Calculated properties

adlayer of cod on Si-terminated IrSi(011) (axes b < a < c), 1.57 nm² cell, cod: 1,5-cyclooctadiene
functional: optB88-vdW//rev-vdW-DF2
remark: not checked against measurements
adsorption energy per adsorbate averaged over the adlayer, 0.6 per square nanometre, negative if bound: -1.67 eV
adsorption energy per adsorbate averaged over the adlayer, 1.3 per square nanometre, negative if bound: -1.71 eV
adsorption energy per adsorbate averaged over the adlayer, 1.9 per square nanometre, negative if bound: -1.75 eV
adsorption energy per adsorbate averaged over the adlayer, 2.5 per square nanometre, negative if bound: -1.77 eV
adsorption energy per adsorbate averaged over the adlayer, 3.2 per square nanometre, negative if bound: -1.39 eV
adsorption energy per adsorbate averaged over the adlayer, 3.8 per square nanometre, negative if bound: -1.12 eV

amorphous SiO2 with 4.1 OH per nm², surface Si atom (bonded to 3 O, and to C of the adsorbate; 0.9 Å below the adsorbate-free surface's top heavy atom) beside reacted AlMe3 (split into C2H6Al (on O) and CH3 (on Si)), coverage 0.69 per nm²
functional: r2SCAN+rVV10
remark: one small patch, and a learned potential made the glass; the surface is metastable, as it has a lower form; other products may be lower
Si-O bond length (min): 1.61 angstrom
maximum Si–O bond length: 1.71 angstrom
Si–C bond length to the adsorbate: 1.82 angstrom

InGaZnO$_4$ with an amorphous structure, Ga atom (neighbours O at 1.84, 1.84, 1.86 and 1.87 Å; nearest metal Zn at 3.09 Å), defect-free quenched configuration #1
functional: LAK ΔSCF on r2SCAN geometries
remark: not checked against measurements; a learned potential made the glass
Ga 2p core-level binding energy shift relative to the Ga average in the defect-free film: -0.05 eV

monoclinic HfO$_2$(-111) hydroxylated to 2.3 bridged and 2.3 terminal OH groups/nm², Mo atom (in ClMoO2; bonded to 2 O and Cl, and to 2 O of the surface) of the adsorbed product of the step O-H* + MoO2Cl2 → O-MoO2Cl* + HCl, surface coverage 0.76 nm⁻²
functional: r2SCAN on r2SCAN+rVV10 geometries
remark: the product may have lower forms
ground-state q$_{Bader}$(Mo): 2.63 e

the gas-phase dissociative ionization e⁻ + nBuNH2 → CH3CH2CH2CHNH2 + H⁺ + 2 e⁻, parent molecule: butylamine
functional: B2GP-PLYP-D3(BJ)//ωB97X-D3(BJ)
remark: this method's mean absolute error is over its lab check's limit
0 K thermochemical threshold energy: 17.37 eV

polar orthorhombic (Pca21) HfO$_2$ with Si on 6.25% of the cation sites, (001) epitaxial film, -2% biaxial strain, alloy modeled by one Hf$_{30}$Si$_2$O$_{64}$ SQS
functional: r2SCAN+rVV10
mean Si charge state from Bader partitioning, positive for electron loss: 3.29 e
mean Hf charge state from Bader partitioning, positive for electron loss: 2.73 e
mean O charge state from Bader partitioning, positive for electron loss: -1.38 e

gas-phase reaction Al(N(CH3)2)2(acac) → Al(N(CH3)2)(acac) + N(CH3)2, acac: acetylacetonate
functional: a collision-limit estimate on r2SCAN-D4//PBE0-D3(BJ) with Lindemann falloff
remark: not checked against measurements
log k upper limit (base 10, k in s⁻¹) at 300 °C and 100 Pa N$_2$: -11.1

(110) surface of NiAl with 1.1 terrace Br per nm², etch step *AlBr + *Br → AlBr2(g) (the Al is an adatom, and takes Br from the terrace), 0.92 nm^2 surface supercell
functional: r2SCAN+rVV10
remark: not checked against measurements
ΔE$_{rxn}$ before desorption of the products: -0.11 eV

amorphous mixed oxide of indium, gallium and zinc in the atomic proportions 1:3:2, O atom (bonded to 2 In and 1 Ga; 2.86 Å from the defect) at interstitial H (charge +1; as a hydroxyl; nearest metals Ga at 2.5 Å, Zn at 2.7 Å, In at 2.8 Å, Ga at 3.4 Å and Ga at 3.4 Å)
functional: r2SCAN
remark: not checked against measurements; a learned potential made the glass; without the cell's charged background, about 0.2 eV higher per unit of positive charge; with the core hole its sign may differ
O 1s XPS binding energy shift (initial-state approximation) referenced to the mean of all O sites in the defect-free film: 0.09 eV
initial-state O 1s core-level binding energy shift relative to the same atom in the defect-free structure: 0.03 eV

TaCl(ads) on nitrogen-terminated ε-TaN(10-11)
functional: r2SCAN+rVV10//rev-vdW-DF2
remark: the same calculation in rev-vdW-DF2 missed its lab check
formation energy referenced to solid Ta and gas-phase HCl and H$_2$: -1.46 eV

gas-phase reaction ZrCp2Cl2 → ZrCpCl2 + Cp
functional: r2SCAN-D4//PBE0-D3(BJ)
remark: not checked against measurements
enthalpy of reaction at 298 K: 349.3 kJ/mol

anatase TiO2 with 4 Ga for Ti and 4 Sb for Ti in 8 formula units, lowest arrangement found, stress-free, space group P2/c, the ideal anatase cell's axes a ≤ b
functional: PBEsol
remark: not checked against measurements
unit cell parameter a: 3.901 angstrom
unit-cell dimension b: 3.901 angstrom
unit cell parameter c: 9.649 angstrom
V$_{cell}$/Z: 36.70 Å3
max(abs(α − 90°), abs(β − 90°), abs(γ − 90°)): 0.1 deg

lead sulphide [Fm-3m, cubic], decohesion between adjacent (110) planes
functional: r2SCAN
remark: this method missed its lab check; may depend on the slab's thickness; leaves out plastic flow and lattice trapping
minimum Griffith mode-I fracture toughness over crack-front directions: 0.224 MPa m^0.5
Griffith K_Ic for the toughest crack-front direction: 0.246 MPa m^0.5

Si(001)-2×1 surface without adsorbates, band of the antisymmetric Si-H stretch of SiH3 bonded to Si (2 modes per cell) at the reacting site after the step SiH4(g) → SiH3* + H* (at the two atoms of one dimer (bare Si and bare Si)), supercell cross-section 2.4 nm²
functional: PBEsol
remark: the product may have lower forms
mean harmonic wavenumber weighted by IR intensity: 2148 1/cm

gas-phase dissociative ionization e⁻ + PdCpF → PdCp⁺ + F + 2 e⁻
functional: ωB97M-V//ωB97X-D3(BJ)
remark: not checked against measurements; a ground state's spin is unsure
0 K thermochemical threshold energy: 10.56 eV

Mg substituting for Ga, with H added, near the a-Al$_2$O$_3$/a-InGaZnO$_4$ interface, in the amorphous InGaZnO$_4$, 2.3 Å away from interface 1
functional: HISS
remark: one site in one model; includes a wider rearrangement of the stack; not checked against measurements
energy gain on capture of a free H atom (positive if bound) without change of the charge state +1: 3.81 eV
energy gain on capture of a free H atom (positive if bound), Fermi level at the a-InGaZnO$_4$ valence band maximum: 6.29 eV
energy gain on capture of a free H atom (positive if bound), Fermi level at the centre of the a-InGaZnO$_4$ gap: 4.52 eV